{"compound": "Zr2In2N", "space_group": "No. 166", "method": "MACE-MPA-0 (machine-learned potential)", "heat of formation [eV/atom]": -0.86}
{"compound": "ScGaAl2O6", "space_group": "No. 160", "method": "DFT-PBEsol", "remark": "without LO-TO splitting", "highest-frequency Γ mode without LO–TO splitting [cm-1]": 720}
{"compound": "AlB2N3", "space_group": "No. 44", "method": "HSE06+BSE", "EB of the lowest-lying direct exciton [eV]": 0.290, "refractive index at λ = 589 nm from the Bethe–Salpeter equation": 2.121}
{"compound": "La2FeAlO6", "space_group": "I4/m", "method": "r2SCAN+rVV10", "remark": "not the ground state; doubtful", "electron band mass [m_0]": 2.27}
{"compound": "MgSc2Cu", "space_group": "P4/mmm", "method": "DFT-HSE06", "DOS within ~0.2 eV of EF [states/eV per atom]": 0.452, "mean magnitude of the group velocity on the Fermi surface [10⁵ m/s]": 5.130, "G_VRH [GPa]": 40.94, "E_Hill [GPa]": 101.1, "single-crystal elastic constant C11 [GPa]": 116.7, "single-crystal elastic constant C12 [GPa]": 39.34}
{"compound": "ZnInAlSe3S", "space_group": "No. 1", "method": "DFT-HSE06", "calculated band gap [eV]": 2.59}
{"compound": "PbCd2SeTe2", "space_group": "No. 8", "method": "DFT (LDA)", "remark": "doubtful: it relaxed to a cell whose proportions differ from the given one's by over 8%; without LO-TO splitting", "highest-frequency Γ mode without LO–TO splitting [cm-1]": 192}
{"compound": "K3NaMoWO8", "space_group": "P3m1", "method": "DFT-r2SCAN", "crystal density [g/cc]": 3.819, "average nearest-neighbour interatomic distance [Å]": 2.003, "cell length a [Å]": 6.006, "cell parameter along the c axis [Å]": 7.627, "mean interatomic distance between molybdenum and its 4 nearest neighbouring atoms [Å]": 1.769, "mean interatomic distance between tungsten and its 4 nearest neighbouring atoms [Å]": 1.779}
{"compound": "Ta4Mo3", "space_group": "I4/mmm", "method": "DFT-HSE06", "DOS within ~0.2 eV of EF [states/eV per atom]": 0.787}
{"compound": "Ga5Al3Sb4As4", "space_group": "No. 38", "system": "-1.5% uniaxial strain along [100]", "method": "DFT-PBEsol", "volume [Å³ per atom]": 25.5}
{"compound": "MgLa2TiO6", "space_group": "No. 148", "method": "MACE-MPA-0 (machine-learned potential)", "heat of formation [eV/atom]": -3.42}
{"compound": "RbSrCaO6I", "space_group": "No. 146", "system": "at 10 GPa", "method": "DFT-r2SCAN", "static dielectric constant": 8.7}